Calculated properties

1. monoclinic Hf2Nb7 (space group C2/m): SG4 electronic density of states near the Fermi level (within about 0.4 eV) 1.366 states/eV per atom
2. orthorhombic LaAgPt2Zn2 (space group Cccm), using the LaAgPt2Al2 cell parameters: r2SCAN electronic density of states near the Fermi level (within about 0.4 eV) 0.468 states/eV per atom
3. tetragonal Zr4Ta4AgAu3 (space group I4mm): PBEsol electronic density of states near the Fermi level (within about 0.4 eV) 0.816 states/eV per atom, Hill shear modulus 60.01 GPa, isotropic Young's modulus in the Voigt–Reuss–Hill (VRH) scheme 160.1 GPa, largest normal-mode wavenumber at the simulation cell's Brillouin-zone center 201.0 cm⁻¹, energy of mixing ΔE_mix (reference states: ZrTaAg and ZrTaAu, both in space group P4/nmm) -3.308 meV per atom, Poisson's ratio (Voigt–Reuss–Hill average) 0.334
4. orthorhombic ordered Ba0.5Sr0.5GaSi (space group Pmm2): r2SCAN+rVV10 electronic density of states near the Fermi level (within about 0.4 eV) 0.378 states/eV per atom
5. monoclinic Zr2Fe2Ga (space group C2/m): rev-vdW-DF2 electronic density of states near the Fermi level (within about 0.4 eV) 0.917 states/eV per atom
6. tetragonal InHfIr2 (space group I4/mmm): r2SCAN+SOC electronic density of states near the Fermi level (within about 0.4 eV) 0.237 states/eV per atom
7. orthorhombic CrMo2Ir6Zn3 (space group Cmmm): HSE06 electronic density of states near the Fermi level (within about 0.4 eV) 0.382 states/eV per atom, largest normal-mode wavenumber at the simulation cell's Brillouin-zone center 281.3 cm⁻¹, energy of mixing ΔE_mix (reference states: MoIr2Zn and CrIr2Zn, both in space group P4/mmm) 1.075 meV per atom
8. Si6GeCSn4 (space group C2), -1.2% biaxial strain in the (001) plane: PBEsol electronic density of states near the Fermi level (within about 0.4 eV) 0.162 states/eV per atom, energy relative to the unstrained structure 2.473 meV per atom, direction-averaged in-plane stress σip (positive for tension) -1.469 GPa
9. tetragonal IrRuO4 (space group P-421m), 2/2 superlattice: HISS electronic density of states near the Fermi level (within about 0.4 eV) 0.288 states/eV per atom
10. tetragonal Nb2VMn3 (space group P4/mmm): MS2 electronic density of states near the Fermi level (within about 0.4 eV) 0.379 states/eV per atom
11. tetragonal Y2Zr4Pt5Rh (space group I4/mmm): rev-vdW-DF2 electronic density of states near the Fermi level (within about 0.4 eV) 0.812 states/eV per atom
12. LaFeMoC2 (space group I-4m2): TM electronic density of states near the Fermi level (within about 0.4 eV) 0.643 states/eV per atom, energy of mixing ΔE_mix (reference states: LaFe2C2 and LaMo2C2, both in space group I4/mmm) 30.80 meV per atom
13. monoclinic ordered Hf0.5Ti2.5MoGa2 (space group C2/m), under biaxial strain of +2.4% in the (001) plane, other dimensions fixed: OFR2 electronic density of states near the Fermi level (within about 0.4 eV) 0.608 states/eV per atom
14. orthorhombic Hf2TiCoV4Ge4 (space group Amm2): HSE06 electronic density of states near the Fermi level (within about 0.4 eV) 0.463 states/eV per atom
15. monoclinic FePt2Ni2 (space group C2/m): PBEsol electronic density of states near the Fermi level (within about 0.4 eV) 1.215 states/eV per atom, near-EF spin polarization -39.75 %, largest local spin magnetic moment μ_spin 2.752 μ_B
16. orthorhombic Ta4Pd3Pt3 (space group Cmmm): LDA electronic density of states near the Fermi level (within about 0.4 eV) 0.676 states/eV per atom
17. Ti6Al2InN3 (space group C2/m): SG4 electronic density of states near the Fermi level (within about 0.4 eV) 0.505 states/eV per atom, energy of mixing ΔE_mix (reference states: Ti2InN and Ti2AlN, both in space group R-3m) 2.921 meV per atom
18. monoclinic CrCu4 (space group C2/m): PBEsol electronic density of states near the Fermi level (within about 0.4 eV) 0.659 states/eV per atom, largest normal-mode wavenumber at the simulation cell's Brillouin-zone center 278.5 cm⁻¹
19. CrRh2Sn (space group I4/mmm), +2% uniaxial strain along [110]: LDA electronic density of states near the Fermi level (within about 0.4 eV) 0.742 states/eV per atom, largest local spin magnetic moment μ_spin 2.682 μ_B
20. Y3SbAsSe (space group C2): HSE12s electronic density of states near the Fermi level (within about 0.4 eV) 0.263 states/eV per atom, energy of mixing ΔE_mix (reference states: Y3Sb2Se and Y3As2Se, both in space group Immm) 16.78 meV per atom
21. trigonal ordered SnMoS0.5Se3.5 (space group P3m1): rVV10 electronic density of states near the Fermi level (within about 0.4 eV) 0.373 states/eV per atom
22. rhombohedral Pt3Cd (space group R-3m): rSCAN electronic density of states near the Fermi level (within about 0.4 eV) 0.796 states/eV per atom
23. monoclinic ZrPtSTeSe2 (space group Cm): PBEsol electronic density of states near the Fermi level (within about 0.4 eV) 0.208 states/eV per atom
24. orthorhombic Pt3Pd3Ag3In2Ga (space group Cmm2): PBEsol electronic density of states near the Fermi level (within about 0.4 eV) 0.292 states/eV per atom, Hill shear modulus 47.20 GPa, isotropic Young's modulus in the Voigt–Reuss–Hill (VRH) scheme 129.2 GPa, largest normal-mode wavenumber at the simulation cell's Brillouin-zone center 201.7 cm⁻¹, energy of mixing ΔE_mix (reference states: PtPdAgGa and PtPdAgIn, both in space group P4mm) 20.17 meV per atom, Poisson's ratio (Voigt–Reuss–Hill average) 0.369
25. hexagonal HfPdGa (space group P-6m2): LDA electronic density of states near the Fermi level (within about 0.4 eV) 0.631 states/eV per atom
26. orthorhombic AuAgIn3Sn (space group Pmm2): r2SCAN electronic density of states near the Fermi level (within about 0.4 eV) 0.351 states/eV per atom, largest normal-mode wavenumber at the simulation cell's Brillouin-zone center 147.1 cm⁻¹
27. tetragonal SrCa2LaNi (space group P4/mmm): OFR2 electronic density of states near the Fermi level (within about 0.4 eV) 0.912 states/eV per atom
28. monoclinic Nb6Pt3CuNi2 (space group C2/m): PBEsol electronic density of states near the Fermi level (within about 0.4 eV) 0.690 states/eV per atom, Hill shear modulus 88.34 GPa, isotropic Young's modulus in the Voigt–Reuss–Hill (VRH) scheme 234.6 GPa, largest normal-mode wavenumber at the simulation cell's Brillouin-zone center 268.8 cm⁻¹, energy of mixing ΔE_mix (reference states: Nb2PtNi and Nb2PtCu, both in space group P4/mmm) -2.358 meV per atom, Poisson's ratio (Voigt–Reuss–Hill average) 0.328
29. rhombohedral ordered Ta0.25Nb0.75Se2 (space group R-3m): HSEsol electronic density of states near the Fermi level (within about 0.4 eV) 0.446 states/eV per atom
30. trigonal TiMo3Si2C6 (space group P3m1), -1.5% uniaxial strain parallel to [0001]: LDA electronic density of states near the Fermi level (within about 0.4 eV) 0.443 states/eV per atom
31. NbCrC2 (space group P4/mmm): mBEEF electronic density of states near the Fermi level (within about 0.4 eV) 0.265 states/eV per atom, near-EF spin polarization 25.92 %, largest local spin magnetic moment μ_spin 2.597 μ_B, energy of mixing ΔE_mix (reference states: NbC and CrC, both in space group Fm-3m) 3.528 meV per atom
32. trigonal Ba2SrZrAl2O9 (space group P-3m1): HSE06 electronic density of states near the Fermi level (within about 0.4 eV) 0.480 states/eV per atom, largest normal-mode wavenumber at the simulation cell's Brillouin-zone center 743.6 cm⁻¹, energy of mixing ΔE_mix (reference states: Sr3ZrAl2O9 and Ba3ZrAl2O9, both in space group P-3m1) 0.633 meV per atom